Relaxed structures from a DFT study of these cases:
- MoCl5 adsorbed on a full inhibitor layer of octylphosphonic acid (bound by OctPO3H2 → OctPO3H2*; 4.5 per nm²) on amorphous Al2O3 with 7.2 OH per nm²
- the reaction [C8H18O3P]H* + MoCl5 → [C8H18O3P]MoCl4* + HCl at a full inhibitor layer of octylphosphonic acid (bound by OctPO3H2 → OctPO3H2*; 4.5 per nm²) on amorphous Al2O3 with 7.2 OH per nm²
- the reaction MoCl5 → MoCl4* + Cl* at a full inhibitor layer of octylphosphonic acid (bound by OctPO3H2 → OctPO3H2*; 4.5 per nm²) on amorphous Al2O3 with 7.2 OH per nm²
- the reaction O-H* + MoCl5 → O-MoCl4* + HCl at a full inhibitor layer of octylphosphonic acid (bound by OctPO3H2 → OctPO3H2*; 4.5 per nm²) on amorphous Al2O3 with 7.2 OH per nm²
- MoCl5 adsorbed on a full inhibitor layer of octylphosphonic acid (bound by OctPO3H2 → OctPO3H2*; 4.5 per nm²), less one molecule per cell, on amorphous Al2O3 with 7.2 OH per nm²
- the reaction [C8H17O3P]H* + MoCl5 → [C8H17O3P]MoCl4* + HCl at a full inhibitor layer of octylphosphonic acid (bound by OctPO3H2 → OctPO3H2*; 4.5 per nm²), less one molecule per cell, on amorphous Al2O3 with 7.2 OH per nm²
- the reaction O-H* + MoCl5 → O-MoCl4* + HCl at a full inhibitor layer of octylphosphonic acid (bound by OctPO3H2 → OctPO3H2*; 4.5 per nm²), less one molecule per cell, on amorphous Al2O3 with 7.2 OH per nm²
- the reaction MoCl5 → MoCl4* + Cl* at a full inhibitor layer of octylphosphonic acid (bound by OctPO3H2 → OctPO3H2*; 4.5 per nm²), less one molecule per cell, on amorphous Al2O3 with 7.2 OH per nm²

They can include metastable forms and reference structures, such as a clean host or a free molecule. Learned potentials proposed many of the starting structures, and made any amorphous part.

A slab (Al36C32Cl5H90MoO73P4, net moment 1 μB), relaxed in r2SCAN+rVV10 with the first 52 atoms held:
241
Lattice="10.3634 0 0 -0.0736 10.699 0 0 0 37.5" pbc="T T F"
H 0.559 4.656 6
H 9.607 0.713 6.199
H 5.632 10.403 6.731
O 0.467 5.129 6.829
O 9.748 10.666 6.761
H 9.216 6.821 7.071
O 5.081 10.394 7.52
H 5.85 3.325 7.611
H 1.074 0.032 7.696
O 8.667 6.339 7.703
O 9.895 2.857 7.856
O 7.309 9.059 7.923
O 7.394 1.112 8.008
O 5.21 2.731 8.013
O 2.407 3.369 8.13
Al 9.449 4.684 8.081
Al 1.776 5.05 8.104
O 2.843 6.349 8.106
Al 8.641 10.293 8.097
O 1.708 0.529 8.281
Al 1.059 2.227 8.485
Al 5.694 1.061 8.626
O 7.882 4.029 8.639
O 9.609 8.793 8.656
Al 8.473 2.212 8.85
Al 5.698 9.097 8.78
Al 8.071 7.672 8.858
O 3.776 9.044 9.201
Al 3.864 3.176 9.336
O 0.419 4.942 9.326
O 9.387 0.712 9.424
Al 3.141 7.388 9.432
O 4.031 1.361 9.509
O 6.329 7.542 9.528
Al 2.936 10.63 9.5
O 5.972 10.427 9.972
Al 6.879 4.149 10.114
O 0.801 2.328 10.245
O 5.134 4.168 10.174
Al 10.305 8.272 10.16
O 1.593 7.613 10.329
O 9.011 7.104 10.36
O 7.605 2.534 10.503
O 2.728 4.054 10.619
Al 0.226 0.58 10.739
O 4.096 6.629 10.674
Al 0.954 4.024 10.782
O 1.936 10.629 10.955
O 7.274 5.504 11.122
Al 5.875 6.843 11.183
O 9.971 9.604 11.252
Al 4.009 4.947 11.604
Al 5.961 10.126 11.633
Al 8.881 5.927 11.696
O 9.99 4.517 11.893
Al 8.071 1.834 12.105
Al 2.036 7.191 12.088
O 6.418 8.469 12.205
O 9.779 1.27 12.294
O 4.435 10.548 12.43
O 6.926 0.571 12.612
O 5.263 5.966 12.59
O 4.596 3.555 12.708
O 2.507 5.594 12.693
O 0.317 7.442 12.651
Al 2.625 10.348 12.651
Al 10.133 9.134 12.881
O 2.824 8.504 12.982
O 7.759 3.191 13.2
O 2.395 1.462 13.261
O 8.574 5.984 13.49
O 0.978 10.193 13.469
Al 0.627 1.229 13.693
Al 3.595 2.592 13.752
Al 6.089 3.403 13.751
Al 9.423 4.295 13.792
Al 7.126 8.544 13.88
Al 5.327 0.252 13.972
O 8.871 8.675 13.976
O 0.141 2.872 14.212
Al 5.193 6.172 14.278
Al 9.979 6.958 14.329
O 0.455 5.394 14.407
O 5.146 1.93 14.457
Al 2.201 5.429 14.587
O 3.6 6.639 14.807
O 6.513 7.214 14.828
Al 2.952 8.339 14.831
O 6.454 9.942 14.845
O 3.702 10.098 14.792
O 2.858 3.738 14.892
O 6.036 4.74 14.884
H 0.657 3.195 14.963
O 1.144 7.928 15.167
O 0.285 0.726 15.489
O 8.581 4.305 15.471
Al 7.536 5.77 15.455
H 0.351 10.48 15.626
H 9.635 0.972 15.72
H 3.57 10.477 15.702
O 8.313 1.37 15.837
H 2.927 3.524 15.876
O 9.034 6.905 15.934
H 1.169 7.52 16.049
Al 7.274 0.062 16.217
H 8.786 7.81 16.175
O 1.871 5.628 16.514
Al 8.394 2.971 16.557
O 3.304 8.33 16.681
O 6.93 5.784 17.186
O 8.188 9.636 17.222
O 6.026 0.76 17.266
H 4.005 6.618 17.291
O 3.621 0.03 17.379
H 5.042 0.512 17.36
H 6.246 1.801 17.441
H 6.358 3.815 17.434
O 6.9 3.02 17.519
O 2.903 3.532 17.505
O 9.826 2.914 17.589
P 2.654 5.018 17.666
O 4.069 5.75 17.74
H 9.272 6.458 17.78
H 7.639 8.967 17.809
H 8.781 10.246 17.832
P 3.268 9.32 17.86
H 1.931 2.456 18.234
H 0.999 9.895 18.193
H 1.293 8.172 18.424
P 7.259 6.547 18.461
O 6.777 7.991 18.451
O 9.577 0.55 18.597
P 10.185 1.918 18.715
O 8.843 6.504 18.661
H 5.218 8.544 18.681
C 1.669 9.172 18.668
O 1.383 1.806 18.771
O 4.298 8.833 18.946
H 0.78 5.17 19.116
C 1.846 5.393 19.22
H 1.929 6.477 19.352
H 6.724 4.611 19.686
H 5.5 5.87 19.805
C 6.578 5.682 19.859
Cl 4.377 1.494 20.21
C 9.634 2.696 20.233
H 8.541 2.756 20.154
H 10.005 3.727 20.232
C 1.677 9.373 20.184
H 2.178 3.626 20.413
C 2.448 4.686 20.436
H 3.543 4.722 20.392
H 1.829 10.435 20.403
H 9.904 9.436 20.531
H 0.239 7.828 20.638
H 2.53 8.838 20.608
C 0.415 8.882 20.89
Cl 7.021 10.495 20.857
C 7.133 6.1 21.219
H 8.175 5.776 21.308
H 7.137 7.193 21.307
H 9.622 0.964 21.503
C 10.029 1.98 21.517
H 0.756 1.88 21.574
C 1.974 5.318 21.74
H 0.881 5.43 21.711
H 2.372 6.34 21.812
Mo 5.123 0.324 21.927
H 6.233 4.412 22.213
C 6.299 5.502 22.345
H 5.27 5.877 22.26
Cl 4.756 8.832 22.354
C 0.577 9.036 22.397
H 8.439 2.925 22.602
H 0.698 10.098 22.637
C 9.508 2.718 22.743
H 1.521 8.562 22.698
H 9.996 3.697 22.822
H 1.928 3.517 22.91
H 3.447 4.376 23.007
C 2.36 4.523 22.978
H 9.675 7.402 23.019
H 8.874 8.965 23.022
Cl 3.226 0.774 23.178
C 9.823 8.464 23.257
Cl 6.285 1.453 23.473
C 6.838 5.814 23.732
H 7.84 5.379 23.84
H 6.965 6.899 23.834
H 9.203 0.964 23.937
C 9.696 1.941 24.035
H 0.399 1.726 24.186
H 0.825 5.418 24.19
C 1.897 5.186 24.268
H 2.401 6.156 24.382
H 5.793 4.218 24.732
H 4.938 5.748 24.733
C 10.137 8.617 24.742
C 5.935 5.302 24.846
H 0.724 8.11 24.958
H -0.061 9.678 24.969
H 8.089 2.924 25.075
C 9.142 2.666 25.252
H 1.629 3.372 25.391
H 9.665 3.623 25.378
H 8.924 6.997 25.448
H 8.105 8.542 25.437
C 2.134 4.339 25.511
H 3.202 4.109 25.603
C 9.064 8.061 25.665
C 6.461 5.598 26.244
H 8.722 0.9 26.403
H 7.463 5.165 26.359
H 6.585 6.681 26.364
C 9.249 1.854 26.535
H 10.301 1.593 26.713
H 0.579 5.257 26.677
C 1.642 5.008 26.789
H 2.16 5.966 26.916
C 9.395 8.242 27.14
H 5.433 3.989 27.231
H 4.557 5.505 27.23
C 5.556 5.073 27.351
H -0.023 7.753 27.389
H 9.497 9.301 27.393
H 7.633 2.807 27.574
C 8.689 2.576 27.752
H 8.62 7.817 27.782
H 1.31 3.193 27.925
H 9.197 3.542 27.862
C 1.841 4.143 28.026
H 2.898 3.913 28.176
C 6.085 5.384 28.744
H 1.473 4.635 28.928
H 7.076 4.948 28.892
H 6.173 6.462 28.894
H 8.312 0.813 28.957
C 8.832 1.772 29.036
H 9.882 1.559 29.249
H 5.428 4.992 29.522
H 8.419 2.304 29.895

A slab (Al36C32H90O73P4), relaxed in r2SCAN+rVV10 with the first 52 atoms held:
235
Lattice="10.3634 0 0 -0.0736 10.699 0 0 0 37.5" pbc="T T F"
H 0.559 4.656 6
H 9.607 0.713 6.199
H 5.632 10.403 6.731
O 0.467 5.129 6.829
O 9.748 10.666 6.761
H 9.216 6.821 7.071
O 5.081 10.394 7.52
H 5.85 3.325 7.611
H 1.074 0.032 7.696
O 8.667 6.339 7.703
O 9.895 2.857 7.856
O 7.309 9.059 7.923
O 7.394 1.112 8.008
O 5.21 2.731 8.013
O 2.407 3.369 8.13
Al 9.449 4.684 8.081
Al 1.776 5.05 8.104
O 2.843 6.349 8.106
Al 8.641 10.293 8.097
O 1.708 0.529 8.281
Al 1.059 2.227 8.485
Al 5.694 1.061 8.626
O 7.882 4.029 8.639
O 9.609 8.793 8.656
Al 8.473 2.212 8.85
Al 5.698 9.097 8.78
Al 8.071 7.672 8.858
O 3.776 9.044 9.201
Al 3.864 3.176 9.336
O 0.419 4.942 9.326
O 9.387 0.712 9.424
Al 3.141 7.388 9.432
O 4.031 1.361 9.509
O 6.329 7.542 9.528
Al 2.936 10.63 9.5
O 5.972 10.427 9.972
Al 6.879 4.149 10.114
O 0.801 2.328 10.245
O 5.134 4.168 10.174
Al 10.305 8.272 10.16
O 1.593 7.613 10.329
O 9.011 7.104 10.36
O 7.605 2.534 10.503
O 2.728 4.054 10.619
Al 0.226 0.58 10.739
O 4.096 6.629 10.674
Al 0.954 4.024 10.782
O 1.936 10.629 10.955
O 7.274 5.504 11.122
Al 5.875 6.843 11.183
O 9.971 9.604 11.252
Al 4.009 4.947 11.604
Al 5.961 10.127 11.634
Al 8.881 5.926 11.695
O 9.988 4.516 11.891
Al 8.073 1.834 12.105
Al 2.038 7.193 12.089
O 6.418 8.468 12.201
O 9.782 1.271 12.294
O 4.434 10.544 12.437
O 6.928 0.572 12.608
O 5.263 5.966 12.59
O 0.317 7.441 12.648
Al 2.623 10.345 12.648
O 4.597 3.553 12.708
O 2.511 5.596 12.695
Al 10.133 9.132 12.88
O 2.823 8.504 12.991
O 7.761 3.191 13.201
O 2.4 1.457 13.261
O 8.573 5.981 13.49
O 0.977 10.192 13.468
Al 0.631 1.229 13.691
Al 3.598 2.589 13.751
Al 6.091 3.4 13.75
Al 9.425 4.294 13.787
Al 7.127 8.541 13.875
Al 5.322 0.246 13.982
O 8.871 8.671 13.972
O 0.143 2.872 14.208
Al 5.192 6.171 14.278
Al 9.981 6.956 14.326
O 0.456 5.392 14.4
O 5.148 1.927 14.458
Al 2.201 5.427 14.587
O 3.601 6.637 14.815
O 6.513 7.213 14.824
Al 2.95 8.336 14.843
O 6.461 9.94 14.84
O 3.715 10.088 14.815
H 0.67 3.2 14.95
O 2.855 3.734 14.888
O 6.038 4.738 14.882
O 1.139 7.926 15.165
Al 7.539 5.769 15.446
O 0.311 0.732 15.494
O 8.59 4.306 15.472
H 0.379 10.486 15.631
H 9.66 0.974 15.719
H 3.607 10.455 15.732
O 8.332 1.368 15.82
H 2.9 3.507 15.873
O 9.036 6.901 15.931
H 1.159 7.532 16.054
Al 7.304 0.052 16.201
H 8.794 7.808 16.171
Al 8.408 2.965 16.548
O 1.859 5.618 16.508
O 3.267 8.323 16.697
O 6.919 5.797 17.178
O 8.234 9.609 17.17
O 6.08 0.737 17.287
H 5.093 0.478 17.4
H 6.376 3.807 17.423
H 3.974 6.566 17.352
O 3.632 10.697 17.422
H 6.281 1.768 17.457
O 6.929 3.022 17.523
O 2.836 3.493 17.489
O 9.835 2.881 17.589
P 2.596 4.977 17.672
O 4.012 5.701 17.807
H 9.306 6.401 17.75
H 7.7 8.938 17.774
H 8.831 10.219 17.783
P 3.334 9.29 17.894
H 1.912 2.438 18.286
H 1.094 9.902 18.333
P 7.307 6.521 18.458
O 6.888 7.985 18.48
O 9.602 0.499 18.57
O 8.887 6.405 18.638
H 1.381 8.185 18.583
H 5.312 8.498 18.646
P 10.163 1.884 18.721
C 1.783 9.184 18.786
O 1.357 1.823 18.861
O 4.385 8.738 18.922
H 0.679 5.028 19.053
C 1.723 5.32 19.198
H 1.726 6.407 19.318
H 6.752 4.593 19.683
C 6.602 5.664 19.849
H 5.525 5.847 19.77
H 8.418 2.724 20.026
C 9.494 2.628 20.213
H 9.891 3.646 20.286
C 1.871 9.413 20.296
H 2.133 3.587 20.416
C 2.314 4.665 20.449
H 3.402 4.795 20.466
H 2.078 10.471 20.485
H 2.718 8.849 20.697
H 10.112 9.561 20.669
H 0.389 7.935 20.796
C 0.607 8.985 21.032
C 7.127 6.09 21.219
H 8.166 5.763 21.333
H 7.132 7.182 21.3
H 9.316 0.856 21.423
C 9.746 1.86 21.505
H 0.461 1.725 21.649
H 0.623 5.308 21.624
C 1.717 5.26 21.721
H 2.049 6.302 21.823
H 6.192 4.415 22.199
H 5.244 5.891 22.225
C 6.265 5.503 22.331
H 8.076 2.728 22.549
C 0.765 9.137 22.54
C 9.152 2.576 22.712
H 9.59 3.579 22.793
H 0.917 10.195 22.787
H 1.664 3.469 22.91
H 1.683 8.622 22.853
H 3.164 4.365 23.044
C 2.075 4.484 22.981
H 9.802 7.538 23.098
H 9.04 9.117 23.083
C 9.965 8.593 23.357
C 6.778 5.812 23.728
H 6.91 6.895 23.837
H 8.904 0.831 23.944
H 7.775 5.37 23.858
C 9.362 1.825 24.019
H 0.073 1.651 24.169
H 0.488 5.343 24.157
C 1.566 5.152 24.251
H 2.036 6.139 24.352
H 5.715 4.218 24.71
H 4.854 5.745 24.682
C 5.849 5.303 24.822
C 10.202 8.713 24.858
H 7.725 2.739 25.073
H 0.774 8.199 25.114
H -0.009 9.768 25.12
C 8.796 2.555 25.228
H 9.263 3.546 25.305
H 1.327 3.363 25.423
H 8.921 7.088 25.429
C 1.823 4.338 25.512
H 8.139 8.652 25.463
H 2.896 4.125 25.598
C 9.076 8.137 25.706
C 6.34 5.607 26.231
H 6.471 6.691 26.344
H 7.336 5.167 26.375
H 8.502 0.822 26.467
C 8.996 1.8 26.534
H 10.065 1.587 26.669
H 0.275 5.264 26.681
C 1.343 5.032 26.78
H 1.852 5.999 26.874
H 5.271 4.015 27.2
H 4.409 5.539 27.167
C 9.346 8.236 27.201
C 5.402 5.098 27.316
H 10.275 7.723 27.462
H 9.447 9.278 27.515
H 7.405 2.753 27.617
C 8.473 2.549 27.752
H 8.963 3.529 27.806
H 8.542 7.785 27.787
H 1.061 3.241 27.966
C 1.576 4.202 28.035
H 2.641 3.994 28.172
C 5.897 5.41 28.721
H 1.215 4.711 28.93
H 6.879 4.964 28.897
H 5.995 6.489 28.868
H 8.179 0.827 29.034
C 8.693 1.791 29.053
H 9.756 1.593 29.213
H 5.216 5.031 29.485
H 8.325 2.35 29.915

A slab (Al36C32H90O73P4), relaxed in r2SCAN+rVV10 with the first 52 atoms held:
235
Lattice="10.3634 0 0 -0.0736 10.699 0 0 0 37.5" pbc="T T F"
H 0.559 4.656 6
H 9.607 0.713 6.199
H 5.632 10.403 6.731
O 0.467 5.129 6.829
O 9.748 10.666 6.761
H 9.216 6.821 7.071
O 5.081 10.394 7.52
H 5.85 3.325 7.611
H 1.074 0.032 7.696
O 8.667 6.339 7.703
O 9.895 2.857 7.856
O 7.309 9.059 7.923
O 7.394 1.112 8.008
O 5.21 2.731 8.013
O 2.407 3.369 8.13
Al 9.449 4.684 8.081
Al 1.776 5.05 8.104
O 2.843 6.349 8.106
Al 8.641 10.293 8.097
O 1.708 0.529 8.281
Al 1.059 2.227 8.485
Al 5.694 1.061 8.626
O 7.882 4.029 8.639
O 9.609 8.793 8.656
Al 8.473 2.212 8.85
Al 5.698 9.097 8.78
Al 8.071 7.672 8.858
O 3.776 9.044 9.201
Al 3.864 3.176 9.336
O 0.419 4.942 9.326
O 9.387 0.712 9.424
Al 3.141 7.388 9.432
O 4.031 1.361 9.509
O 6.329 7.542 9.528
Al 2.936 10.63 9.5
O 5.972 10.427 9.972
Al 6.879 4.149 10.114
O 0.801 2.328 10.245
O 5.134 4.168 10.174
Al 10.305 8.272 10.16
O 1.593 7.613 10.329
O 9.011 7.104 10.36
O 7.605 2.534 10.503
O 2.728 4.054 10.619
Al 0.226 0.58 10.739
O 4.096 6.629 10.674
Al 0.954 4.024 10.782
O 1.936 10.629 10.955
O 7.274 5.504 11.122
Al 5.875 6.843 11.183
O 9.971 9.604 11.252
Al 4.009 4.947 11.604
Al 5.952 10.126 11.634
Al 8.889 5.926 11.697
O 9.993 4.511 11.897
Al 8.069 1.835 12.108
Al 2.029 7.188 12.083
O 6.405 8.465 12.198
O 9.777 1.269 12.295
O 4.436 10.554 12.447
O 6.918 0.578 12.608
O 5.261 5.967 12.597
O 0.289 7.393 12.607
Al 2.625 10.358 12.632
O 4.606 3.551 12.696
O 2.523 5.613 12.722
Al 10.143 9.105 12.876
O 2.801 8.517 12.973
O 7.752 3.19 13.212
O 2.398 1.457 13.256
O 8.555 5.936 13.5
O 0.98 10.184 13.458
Al 0.63 1.215 13.694
Al 3.597 2.592 13.735
Al 6.081 3.413 13.763
Al 9.417 4.266 13.799
Al 7.122 8.538 13.872
O 8.863 8.626 13.931
Al 5.365 0.263 13.983
O 0.136 2.856 14.212
Al 5.164 6.209 14.278
Al 9.949 6.922 14.31
O 0.447 5.361 14.444
O 5.145 1.941 14.464
Al 2.196 5.463 14.62
O 6.512 7.207 14.824
Al 2.867 8.388 14.821
O 6.489 9.938 14.83
O 3.764 10.085 14.824
H 0.7 3.202 14.917
O 2.859 3.759 14.855
O 5.989 4.754 14.913
O 3.594 6.716 14.857
O 1.061 7.867 15.041
Al 7.53 5.756 15.425
O 0.374 0.746 15.5
O 8.558 4.27 15.495
H 9.701 0.95 15.732
H 0.486 10.523 15.709
H 3.654 10.457 15.727
O 8.386 1.303 15.825
H 2.99 3.537 15.837
O 9.008 6.87 15.917
H 1.034 7.741 16
H 8.786 7.781 16.205
Al 7.346 10.622 16.223
Al 8.485 2.896 16.559
O 1.993 5.596 16.578
O 2.714 8.598 16.655
O 8.316 9.37 17.009
O 6.89 5.819 17.215
O 6.227 0.604 17.36
O 3.146 3.504 17.397
H 6.431 3.652 17.418
H 4.965 5.534 17.369
H 5.236 0.351 17.503
H 6.416 1.599 17.548
O 9.961 2.818 17.543
H 9.518 5.937 17.463
O 7.064 2.957 17.618
H 8.974 9.883 17.555
O 3.768 10.695 17.569
P 2.813 4.955 17.677
O 4.193 5.772 17.914
P 3.322 9.29 17.871
H 7.841 8.445 17.991
H 2.115 2.348 18.112
H 4.47 7.497 18.187
O 4.595 8.46 18.328
O 9.844 0.375 18.385
O 9.161 5.735 18.359
P 7.667 6.235 18.466
P 0.003 1.757 18.593
O 1.573 1.743 18.683
O 7.603 7.744 18.744
H 1.633 8.189 19.042
H 1.32 9.909 18.971
H 0.994 4.919 19.181
C 2.101 9.171 19.176
C 2.05 5.184 19.279
H 2.085 6.255 19.504
H 6.989 4.377 19.724
C 7.031 5.451 19.926
H 6.003 5.809 20.043
H 8.716 2.502 20.108
C 9.801 2.37 20.189
H 2.552 3.315 20.219
H 3.82 4.515 20.333
H 10.236 3.361 20.355
C 2.734 4.379 20.388
C 2.651 9.299 20.597
H 3.579 8.724 20.682
H 2.917 10.343 20.795
H 8.876 5.37 21.036
H 9.673 0.451 21.13
C 7.862 5.76 21.173
H 0.866 1.234 21.332
C 10.147 1.417 21.328
H 7.958 6.844 21.292
H 1.334 7.787 21.373
C 1.667 8.796 21.65
H 0.766 9.418 21.652
H 1.154 4.794 21.802
C 2.252 4.766 21.782
H 2.583 5.785 22.019
H 7.121 4.076 22.287
C 7.25 5.156 22.428
H 2.363 2.797 22.631
H 6.243 5.568 22.577
C 9.724 1.925 22.7
H 8.642 2.113 22.705
H 3.843 3.722 22.788
H 10.204 2.892 22.899
C 2.75 3.801 22.85
H 3.216 8.179 23.003
C 2.277 8.749 23.045
H 2.559 9.763 23.358
H 9.101 5.004 23.509
H 9.504 10.685 23.613
C 8.093 5.409 23.669
H 0.791 0.733 23.77
C 10.077 0.944 23.809
H 8.222 6.491 23.809
H 1.078 7.117 23.772
C 1.371 8.124 24.098
H 0.441 8.701 24.174
C 2.354 4.198 24.265
H 1.264 4.329 24.319
H 2.785 5.179 24.503
H 7.37 3.717 24.778
C 7.505 4.795 24.932
H 2.341 2.209 25.087
H 6.502 5.205 25.106
C 9.712 1.424 25.206
H 3.877 3.039 25.25
H 8.629 1.597 25.262
C 2.791 3.185 25.315
H 10.185 2.397 25.392
H 2.983 7.503 25.38
C 2.029 8.04 25.469
H 2.286 9.05 25.813
H 9.379 4.633 25.968
H 9.588 10.168 26.098
H 0.846 0.275 26.235
C 8.371 5.026 26.161
H 0.924 6.34 26.178
C 10.126 0.444 26.294
H 8.498 6.103 26.321
C 1.169 7.352 26.521
H 0.212 7.881 26.608
C 2.423 3.591 26.735
H 1.337 3.737 26.798
H 2.868 4.568 26.954
H 7.718 3.308 27.27
C 7.825 4.387 27.43
H 2.435 1.595 27.582
H 6.816 4.77 27.626
C 9.763 0.897 27.702
H 8.675 1.013 27.773
H 3.955 2.464 27.772
C 2.869 2.578 27.78
H 2.811 6.781 27.82
H 10.187 1.892 27.881
C 1.843 7.287 27.884
H 2.024 8.29 28.277
H 9.728 4.26 28.461
C 8.719 4.643 28.637
H 1.233 6.748 28.612
H 9.764 9.63 28.615
H 2.57 2.878 28.786
H 8.807 5.713 28.837
H 0.901 10.542 28.755
C 10.175 10.63 28.774
H 8.334 4.164 29.539
H 9.959 0.256 29.774

A slab (Al36C32H90O73P4), relaxed in r2SCAN+rVV10 with the first 52 atoms held:
235
Lattice="10.3634 0 0 -0.0736 10.699 0 0 0 37.5" pbc="T T F"
H 0.559 4.656 6
H 9.607 0.713 6.199
H 5.632 10.403 6.731
O 0.467 5.129 6.829
O 9.748 10.666 6.761
H 9.216 6.821 7.071
O 5.081 10.394 7.52
H 5.85 3.325 7.611
H 1.074 0.032 7.696
O 8.667 6.339 7.703
O 9.895 2.857 7.856
O 7.309 9.059 7.923
O 7.394 1.112 8.008
O 5.21 2.731 8.013
O 2.407 3.369 8.13
Al 9.449 4.684 8.081
Al 1.776 5.05 8.104
O 2.843 6.349 8.106
Al 8.641 10.293 8.097
O 1.708 0.529 8.281
Al 1.059 2.227 8.485
Al 5.694 1.061 8.626
O 7.882 4.029 8.639
O 9.609 8.793 8.656
Al 8.473 2.212 8.85
Al 5.698 9.097 8.78
Al 8.071 7.672 8.858
O 3.776 9.044 9.201
Al 3.864 3.176 9.336
O 0.419 4.942 9.326
O 9.387 0.712 9.424
Al 3.141 7.388 9.432
O 4.031 1.361 9.509
O 6.329 7.542 9.528
Al 2.936 10.63 9.5
O 5.972 10.427 9.972
Al 6.879 4.149 10.114
O 0.801 2.328 10.245
O 5.134 4.168 10.174
Al 10.305 8.272 10.16
O 1.593 7.613 10.329
O 9.011 7.104 10.36
O 7.605 2.534 10.503
O 2.728 4.054 10.619
Al 0.226 0.58 10.739
O 4.096 6.629 10.674
Al 0.954 4.024 10.782
O 1.936 10.629 10.955
O 7.274 5.504 11.122
Al 5.875 6.843 11.183
O 9.971 9.604 11.252
Al 4.009 4.947 11.604
Al 5.963 10.127 11.634
Al 8.88 5.926 11.696
O 9.986 4.517 11.887
Al 8.075 1.835 12.103
Al 2.037 7.194 12.089
O 6.418 8.466 12.201
O 9.781 1.268 12.293
O 4.433 10.537 12.438
O 6.928 0.577 12.602
O 5.263 5.967 12.593
O 0.316 7.441 12.649
Al 2.62 10.341 12.648
O 4.604 3.553 12.706
O 2.511 5.596 12.691
Al 10.131 9.133 12.881
O 2.821 8.502 12.996
O 7.767 3.19 13.207
O 2.405 1.453 13.257
O 8.569 5.976 13.495
O 0.975 10.193 13.472
Al 0.635 1.231 13.685
Al 3.6 2.588 13.745
Al 6.094 3.396 13.752
Al 9.423 4.291 13.789
Al 7.126 8.535 13.874
Al 5.311 0.242 13.983
O 8.87 8.664 13.971
O 0.158 2.881 14.186
Al 5.195 6.169 14.282
Al 9.978 6.956 14.327
O 0.455 5.393 14.392
O 5.146 1.925 14.458
Al 2.201 5.428 14.577
O 3.603 6.633 14.817
O 6.516 7.209 14.833
O 6.459 9.941 14.825
O 3.71 10.084 14.824
H 0.709 3.218 14.903
O 2.856 3.735 14.878
O 6.043 4.735 14.884
Al 2.953 8.332 14.851
O 1.145 7.925 15.171
O 0.327 0.773 15.494
O 8.601 4.298 15.49
Al 7.545 5.762 15.453
H 9.674 1.002 15.729
H 0.418 10.54 15.684
H 3.6 10.452 15.742
O 8.342 1.378 15.838
H 2.927 3.523 15.866
O 9.035 6.9 15.937
H 1.16 7.52 16.055
Al 7.303 0.056 16.18
H 8.788 7.81 16.164
O 1.849 5.607 16.484
Al 8.384 2.97 16.58
O 3.287 8.31 16.716
O 8.219 9.572 17.105
O 6.923 5.765 17.192
O 6.072 0.723 17.267
H 5.09 0.459 17.384
H 6.246 1.777 17.41
H 6.291 3.802 17.359
H 3.857 6.637 17.433
O 3.61 10.697 17.418
O 6.845 3.019 17.458
O 2.882 3.512 17.471
O 9.723 2.891 17.743
P 2.55 4.977 17.676
H 7.664 8.92 17.716
H 8.865 10.154 17.689
H 9.289 6.452 17.783
O 3.902 5.784 17.918
P 3.335 9.29 17.908
H 1.936 2.463 18.229
H 1.072 9.813 18.268
O 9.762 0.404 18.363
P 7.274 6.544 18.449
O 6.83 8.001 18.401
H 1.437 8.134 18.643
P 10.202 1.793 18.721
O 8.852 6.475 18.661
H 5.31 8.515 18.654
O 1.392 1.877 18.843
C 1.785 9.163 18.784
H 0.564 4.761 18.913
O 4.39 8.774 18.948
C 1.529 5.233 19.12
H 1.333 6.309 19.155
H 5.488 5.68 19.605
H 7.518 2.354 19.708
C 6.546 5.765 19.874
H 6.935 4.746 19.95
H 7.954 0.774 20.32
C 1.805 9.504 20.274
C 9.571 2.188 20.358
H 10.047 9.842 20.405
H 2.093 10.553 20.402
C 8.087 1.848 20.495
H 9.754 3.252 20.547
C 2.079 4.78 20.473
H 1.997 3.692 20.558
H 3.144 5.023 20.56
H 0.162 8.202 20.774
H 2.571 8.903 20.777
H 6.922 7.618 20.94
C 0.447 9.252 20.922
H 10.169 1.625 21.083
H 5.459 2.342 21.175
C 6.708 6.57 21.173
H 0.23 5.425 21.362
H 4.606 6.88 21.424
C 1.303 5.47 21.591
H 1.559 6.538 21.585
H 5.923 0.754 21.747
H 7.57 6.2 21.738
C 7.5 2.21 21.853
C 6.028 1.826 21.959
H 7.615 3.288 22.033
C 5.449 6.524 22.031
H 5.217 5.485 22.302
C 0.433 9.578 22.407
H 8.66 9.824 22.543
H 8.068 1.706 22.647
H 0.694 10.634 22.551
H 3.359 2.129 22.667
H 1.222 9.007 22.918
H 1.234 3.857 23.014
C 1.533 4.913 22.986
H 9.227 8.219 22.967
H 5.838 8.401 22.991
C 9.458 9.287 23.075
H 2.604 4.935 23.225
H 3.922 0.581 23.268
C 5.415 2.129 23.319
C 5.557 7.38 23.283
H 3.445 7.744 23.445
C 3.971 1.664 23.451
H 5.471 3.208 23.516
H 10.049 5.673 23.776
H 6.376 7.011 23.912
C 0.753 5.697 24.035
H 1.05 6.753 23.985
H 6.018 1.648 24.102
C 4.271 7.427 24.096
H 1.284 1.79 24.243
H 4.016 6.415 24.435
C 9.431 9.666 24.549
H 9.673 0.047 24.652
H 7.291 9.76 24.739
C 3.368 1.971 24.816
H 1.986 0.304 24.875
C 1.973 1.39 24.992
H 3.34 3.057 24.963
H 4.574 9.375 24.963
H 10.272 9.182 25.062
H 7.981 8.206 25.152
C 4.344 8.355 25.301
C 8.136 9.286 25.253
H 0.654 4.141 25.523
C 0.934 5.199 25.461
H 2.226 8.656 25.455
H 4.031 1.577 25.595
H 1.997 5.247 25.73
H 5.179 8.055 25.945
H 1.559 1.614 25.978
C 3.056 8.371 26.112
H 9.418 5.896 26.237
H 0.353 7.065 26.354
C 0.121 6 26.472
H 2.834 7.353 26.451
C 8.127 9.668 26.725
H 8.332 0.047 26.851
H 3.311 10.336 26.992
H 7.19 9.388 27.21
H 8.941 9.173 27.26
C 3.108 9.31 27.309
C 0.379 5.577 27.91
H 2.165 9.313 27.859
H 3.899 9.015 28.003
H 0.145 4.52 28.056
H 1.429 5.72 28.176
H 10.14 6.152 28.615
